First-principles data

With DFT (r2SCAN), we obtain for NiOsY₂Si₂Ge₂ (Pm, monoclinic) a mean distance from Si to its 3 nearest neighbours of 2.406 Å.
Calculations on ordered Si₁.₅Ge₀.₅C₃ (Cm, monoclinic) with DFT (r2SCAN) yield a mean distance from Si to its 3 nearest neighbours of 1.886 Å and a mean distance from Ge to its 3 nearest neighbours of 1.959 Å.
With DFT (r2SCAN), we obtain for Pd₂La₂Si₃Ge (Amm2, orthorhombic) a mean distance from Si to its 3 nearest neighbours of 2.459 Å.
Calculations on NiOsY₂Si₃Ge (Pm, monoclinic) with DFT (r2SCAN) yield a mean distance from Si to its 3 nearest neighbours of 2.378 Å.
With DFT (r2SCAN), we obtain for Si₂Ge₃C₃ (Cm, monoclinic) a mean distance from Si to its 3 nearest neighbours of 2.096 Å and a mean distance from Ge to its 3 nearest neighbours of 2.041 Å.